Zn2BaO3 [Cmmm] / GGA-PBEsol / electron effective mass: 0.36 m_e
ThCs2I6 [Fm-3m] / HSE / unit-cell parameter a: 12.28 Å / ρ_calc: 4.515 g/cc / average nearest-neighbour interatomic distance: 3.346 Å
WHfSe4 [P2/m], +2.25% (001) biaxial strain / DFT-LDA / average DOS within approximately ±0.2 eV of the Fermi level: 0.592 states/eV per atom
MgZrCo2 [Fm-3m] / OFR2 / average DOS within approximately ±0.2 eV of the Fermi level: 0.359 states/eV per atom / mean carrier speed at the Fermi energy: 3.294 10⁵ m/s
HgAs2 [Pna21] / GGA-PBEsol / cell volume per atom: 27.1 Å^3/atom
PtCo3Fe3Mn [Pmm2], (010) biaxial strain, ε∥ = +2.4%, ε⊥ = 0 / r²SCAN / average nearest-neighbour interatomic distance: 2.506 Å / min. Co–1NN distance: 2.412 Å / maximum distance from Co to its first-shell neighbors: 3.078 Å
Zn5CuO6 [P3m1] / BLYP (remark: doubtful: the smearing may have much effect on the result) / largest atomic spin magnetic moment: 0.000 μB
ordered Sc0.6In0.4N [Immm], -1.5% (100) biaxial strain / GGA-PBEsol / energy relative to the unstrained structure: 7.239 meV/atom / average in-plane stress (tensile positive): -6.722 GPa
Cu2MnB4 [Immm] / DFT-LDA / cell volume per atom: 7.9 Å^3/atom
TiWSi2C4 [P3m1], P3m1 site ordering, fraction of unlike pairs = 10% / HSE / average DOS within approximately ±0.4 eV of the Fermi level: 0.222 states/eV per atom
L12 Pd3Fe, pressurized to 7.5 GPa / GGA-PBEsol (remark: doubtful) / mean carrier speed at the Fermi energy: 2.753 10⁵ m/s
Hf3PtSe8 [P1], Cm order / r2SCAN+D3(BJ) (remark: doubtful: it includes the strain energy of another functional's geometry) / relative energy vs. C2/m ordering: -0.066 meV/atom